Si-O bond breaking by H2PO4⁻(aq) in SiO2 modeled as a Si(OH)3-OSiH3 cluster, 3 additional explicit water molecules, 1 M etchant, associative mechanism
functional: ωB97M-V/SMD//B3LYP-D4
remark: this method missed its lab check
electronic energy of the product complex relative to the separated reactants: -51.8 kJ/mol

amorphous-phase Al2O3, reaction Al-O + H2 → Al-H + H-O of one molecule with one Al-O bond, at one 1.83 Å bond picked for a low transition state and for a low product, with the attacked Al bonded to 5 O, and the leaving O to 3 Al at angles of 118° and 148° to the bond, in the product
functional: r²SCAN+rVV10
remark: a learned potential made the glass; other bonds change too
Bader charge of the attacked Al: 2.47 e
Bader charge of the leaving O: -1.52 e
Bader charge of the molecule's attacking H: -0.70 e
Bader charge of the transferred H: 0.61 e

initially bare cubic TaN(100), after adsorbing 10.4 Cl per nm², 0.77 nm² cell
functional: r²SCAN+rVV10
remark: a rebuilt layer, which a real surface needn't reach; r2SCAN+rVV10's magnetism here may be an artefact; the slab may be too thin; the starting surface has a lower form
work function: 5.20 eV
change in work function from the unmodified surface: 2.07 eV

amorphous ternary oxide containing gallium and zinc in a mole ratio of 1 to 1, O atom (bonded to 3 Ga; 2.85 Å from the defect) at an O vacancy (charge 0; the missing O was bonded to 1 Ga and 2 Zn; nearest metals Ga at 1.4 Å, Zn at 1.6 Å, Zn at 2.2 Å, Ga at 3.1 Å and Ga at 3.5 Å)
functional: DFT (r2SCAN)
remark: such values missed their lab check; a learned potential made the glass
quadrupole coupling C_Q of ¹⁷O: -2.80 MHz
field-gradient asymmetry η: 0.80